compound; space group; case; method; smallest nearest-neighbour separation between copper atoms [Å]; smallest separation between any copper atom and its nearest scandium neighbour [Å]; smallest separation between any copper atom and its nearest aluminum neighbour [Å]; smallest nearest-neighbour separation between scandium atoms [Å]; smallest separation between any scandium atom and its nearest aluminum neighbour [Å]; smallest nearest-neighbour separation between aluminum atoms [Å]
Al3Sc intermetallic; Pm-3m, cubic; randomly distributed Cu_Al substitutional defects, c = 12.0/100 per lattice site, or 16% relative to Al sites only; GGA-PBEsol; 2.78; 2.76; 2.65; 3.92; 2.76; 2.72